{"formula": "ordered Zr2Sn0.5Ge0.5", "sg": "No. 74", "xc": "r²SCAN", "density of states within about 0.4 eV of the Fermi level [states/eV per atom]": 0.732}
{"formula": "ordered Au5Sn0.5Ge0.5", "sg": "No. 2", "xc": "HSE", "density of states within about 0.4 eV of the Fermi level [states/eV per atom]": 0.268, "energy of mixing from Au5Ge and Au5Sn in the C2/m structure [meV/atom]": -0.564}
{"formula": "Mo3As2P", "sg": "No. 190", "xc": "HISS", "density of states within about 0.4 eV of the Fermi level [states/eV per atom]": 0.303, "highest zone-centre vibration of the computed cell [cm⁻¹]": 393.7, "energy of mixing from MoP and MoAs in the P-6m2 structure [meV/atom]": 21.67}
{"formula": "Pd4CuAuSn4", "sg": "No. 12", "xc": "HSE", "density of states within about 0.4 eV of the Fermi level [states/eV per atom]": 0.249, "energy of mixing from Pd2AuSn2 and Pd2CuSn2 in the P-3m1 structure [meV/atom]": 2.498}
{"formula": "InGaSbAs", "sg": "No. 129", "xc": "HISS", "remark": "doubtful", "density of states within about 0.4 eV of the Fermi level [states/eV per atom]": 0.329}
{"formula": "LaPdGa", "sg": "No. 44", "xc": "r²SCAN", "density of states within about 0.4 eV of the Fermi level [states/eV per atom]": 0.618, "Drude plasma energy (mean over directions) [eV]": 3.703, "resistivity times mean free path, ρλ (mean over directions) [10⁻¹⁶ Ω m²]": 17.53}
{"formula": "Nb3AlC2", "sg": "No. 194", "xc": "HSE", "density of states within about 0.4 eV of the Fermi level [states/eV per atom]": 0.194}
{"formula": "V2Pd8NiRu", "sg": "No. 12", "xc": "WC", "density of states within about 0.4 eV of the Fermi level [states/eV per atom]": 1.114}
{"formula": "In2PTe", "sg": "P4/mmm", "xc": "TM", "density of states within about 0.4 eV of the Fermi level [states/eV per atom]": 0.260}
{"formula": "Nb2Co3Rh3", "sg": "No. 69", "xc": "AM05", "density of states within about 0.4 eV of the Fermi level [states/eV per atom]": 0.937}
{"formula": "CSn3", "sg": "No. 156", "xc": "r²SCAN", "density of states within about 0.4 eV of the Fermi level [states/eV per atom]": 0.321}
{"formula": "HfZr4WN6", "sg": "No. 156", "xc": "r2SCAN+SOC", "density of states within about 0.4 eV of the Fermi level [states/eV per atom]": 0.339}
{"formula": "SrPdPt3Ag", "sg": "No. 160", "xc": "WC", "density of states within about 0.4 eV of the Fermi level [states/eV per atom]": 0.590}
{"formula": "Ti3PtSe8", "sg": "No. 164", "xc": "rVV10", "density of states within about 0.4 eV of the Fermi level [states/eV per atom]": 0.410, "shear modulus (Hill average) [GPa]": 22.93, "Young's modulus (Hill average) [GPa]": 57.98, "elastic constant C11 [GPa]": 112.3, "elastic constant C12 [GPa]": 32.08, "elastic constant C13 [GPa]": 20.79}
{"formula": "Ta2CrMn3", "sg": "No. 166", "xc": "r²SCAN", "remark": "doubtful", "density of states within about 0.4 eV of the Fermi level [states/eV per atom]": 0.751, "spin polarisation near the Fermi level [%]": 25.40, "shear modulus (Hill average) [GPa]": 120.5, "Young's modulus (Hill average) [GPa]": 289.8, "elastic constant C11 [GPa]": 341.0, "elastic constant C12 [GPa]": 65.20}
{"formula": "Mg2InSc3Cu6", "sg": "No. 71", "xc": "r²SCAN", "density of states within about 0.4 eV of the Fermi level [states/eV per atom]": 0.525, "highest zone-centre vibration of the computed cell [cm⁻¹]": 285.7, "energy of mixing from MgScCu2 and InScCu2 in the Fm-3m structure [meV/atom]": 1.884}